Computed values

r2SCAN+rVV10 gives the etch step H(g) → H (on the site's neighbour Ge), with the surface's Si-Ge parted (the first reaction of H• near the Si-Ge back bond of (*Ge)2SiCl2; once the site has reacted with 1 Cl2) on Cl/Si$_{0.5}$Ge$_{0.5}$(100)-(2×1) at a coverage of one Cl on each dimer atom (near the site: one Ge that starts bonded to Si at 2.37, Si at 2.39, Si at 2.42 and Ge at 2.47 Å, 1.22 nm² cell) (remark: includes the strain of a crowded layer; one random arrangement of the alloy) a length of the new germanium–hydrogen bond in the reaction product of 1.55 Å.